Simulation summary

TiTlAlAs2 (P-4m2) | PET-OMat-S (machine-learned potential) | minimum optical phonon frequency ω_min at the Γ point (imaginary modes negative): 38.02 cm⁻¹
CuTe, sheet, +4.5% biaxial strain in its plane | PBEsol | minimum optical phonon frequency ω_min at the Γ point (imaginary modes negative): 66.10 cm⁻¹
AgAu3O2 (R-3m), +1.5% biaxial strain in the (0001) plane, other dimensions held | PBEsol | minimum optical phonon frequency ω_min at the Γ point (imaginary modes negative): 54.68 cm⁻¹
fluorite-type CoSi2 (Fm-3m) | SCAN | minimum optical phonon frequency ω_min at the Γ point (imaginary modes negative): 325.0 cm⁻¹
WC-type MoN (P-6m2), -3% biaxial strain in the (0001) plane | PET-OMat-S (machine-learned potential) | minimum optical phonon frequency ω_min at the Γ point (imaginary modes negative): 368.0 cm⁻¹
Ba3Ti2SnO9 (Pmm2) | rigid-ion Morse (force field) (remark: doubtful) | minimum optical phonon frequency ω_min at the Γ point (imaginary modes negative): 95.92 cm⁻¹
Y3Sc4N7 (C2/m), C2/m order with 48% unlike pairs | PET-OMAD-S (machine-learned potential) | minimum optical phonon frequency ω_min at the Γ point (imaginary modes negative): 144.4 cm⁻¹
Mg2ZnO3 (C2/m), -3% biaxial strain in the (001) plane, other dimensions held | PBEsol | minimum optical phonon frequency ω_min at the Γ point (imaginary modes negative): 151.1 cm⁻¹ | average ε∞: 3.672 | zero-frequency electronic refractive index (directional average): 1.916
PbCdSeTe (Pmm2) | PET-OMat-S (machine-learned potential) | minimum optical phonon frequency ω_min at the Γ point (imaginary modes negative): 30.14 cm⁻¹
AuCu3-type ThSn3, -1% biaxial strain in the (001) plane | r2SCAN | minimum optical phonon frequency ω_min at the Γ point (imaginary modes negative): 70.02 cm⁻¹
ZnSiCl6, atomically thin sheet | PBEsol | minimum optical phonon frequency ω_min at the Γ point (imaginary modes negative): 79.88 cm⁻¹
SnNbGe2 (P-4m2) | MACE-MPA-0 (machine-learned potential) | minimum optical phonon frequency ω_min at the Γ point (imaginary modes negative): 20.71 cm⁻¹
YbMg2Sb2 (P-3m1) | PET-OMat-S (machine-learned potential) (remark: doubtful: it relaxed to a cell whose proportions differ from the given one's by over 8%) | minimum optical phonon frequency ω_min at the Γ point (imaginary modes negative): 84.80 cm⁻¹
Ca2AsCl (P3m1), +1.5% biaxial strain in the (0001) plane | PBEsol | minimum optical phonon frequency ω_min at the Γ point (imaginary modes negative): 87.93 cm⁻¹ | average ε∞: 5.125
scheelite-type ZrSiO4, -2% biaxial strain in the (100) plane | PBEsol | minimum optical phonon frequency ω_min at the Γ point (imaginary modes negative): 203.1 cm⁻¹ | average ε∞: 4.586 | zero-frequency electronic refractive index (directional average): 2.141 [expt.: unstrained ZrSiO4 (phase not stated): electronic permittivity 3.8 (refractive index squared); unstrained ZrSiO4 (zircon, I41/amd): refractive index 1.923 (at 589 nm, approximate)]
ordered Hf0.5Ti0.5S2 (P2/m) | PBE+D3(BJ) | minimum optical phonon frequency ω_min at the Γ point (imaginary modes negative): -77.33 cm⁻¹